DFT results

Q: What does HSE06 hybrid DFT give for CuCoNi4Ru2 in C222 (lattice fixed to that of Ru2Ir4CoCu)?
A: The theoretical energy band gap is 0.00 eV.

Q: What does DFT (PBEsol) give for CuCo6Ti5 in Immm (uniaxially strained by -3% along [001])?
A: The volume is 12.1 Å³ per atom.

Task: estimate the DFT (PBEsol) result for Al6Fe6Cu3Mn in C2 (+1% isotropic strain within the (010) plane).
Answer: unit cell dimension a 4.976 Å, lattice constant b 16.14 Å, unit-cell parameter c 4.976 Å, mass density 6.571 g cm⁻³, average nearest-neighbor distance 2.419 Å and shortest center-to-vertex distance in the Cu coordination polyhedron 2.447 Å

Q: What does HSE06 hybrid DFT give for Pb4MnSe4Te in I-4?
A: The ΔHf is -0.59 eV atom⁻¹.

Task: estimate the MACE-MPA-0 (machine-learned potential) result for Ru2CrY2 in Immm (remark: doubtful: it relaxed to a cell whose proportions differ from the given one's by over 8%).
Answer: shear modulus (VRH average) 33.24 GPa, Hill-averaged Young's modulus 88.81 GPa, ν_VRH 0.336, polycrystalline P-wave velocity 4.340 km s⁻¹, S-wave velocity of the polycrystalline material 2.158 km s⁻¹ and θD from the mean sound velocity 265.2 K

Q: What does DFT-LDA give for Mn16PbGe in C2/m (remark: doubtful: it includes the strain energy of another functional's geometry)?
A: The ΔHf is 0.12 eV atom⁻¹.

Task: estimate the Stillinger-Weber (force field) result for CdZn3S2Te2 in R3m (remark: without LO-TO splitting).
Answer: highest-frequency Γ mode without LO–TO splitting 435 cm-1

Q: What does PET-OMat-S+D3(BJ) (machine-learned potential) give for phosphoryl bromide in Aem2 (remark: without LO-TO splitting)?
A: The highest-frequency Γ mode without LO–TO splitting is 1229 cm-1.